alpha-quartz SiO₂, Fᵢ-C(O) associate, charge 0, spin 1/2, about C1 symmetry, nucleus: O with 2 Si at 1.61 to 1.62 Å, 3.47 Å from the atom with the most spin | r²SCAN on HSE06 geometries | CQ(¹⁷O) -5.20 MHz | spin density integrated over the atom's Voronoi cell 0.006 electrons